Task: estimate the PBEsol result for a single Al adatom at an A step (with a square microfacet) of Os(0001).
Answer: adatom energy at the step bottom relative to the terrace -1.419 eV

Q: What does PBEsol give for an adsorbed Mg monomer at a type-B step (triangular microfacet) on Pt(111)?
A: The adatom energy at the step bottom relative to the terrace is -0.700 eV.